Computed values

1. MoZrSi (space group Pnma, orthorhombic), r2SCAN-optimized geometry with lattice parameters b < a < c: HSE06 + Boltzmann transport with a constant mean free path (remark: not checked against measurements) Δρ_⊥/ρ_0 (orbital, averaged over three axes, Bλ = 100 T·nm) 3.2 %, Δρ_⊥/ρ_0 (orbital, averaged over three axes, Bλ = 1000 T·nm) 85 %, three-axis-averaged longitudinal orbital magnetoresistance at Bλ = 100 T·nm 1.3 %, three-axis-averaged longitudinal orbital magnetoresistance at Bλ = 1000 T·nm 26 %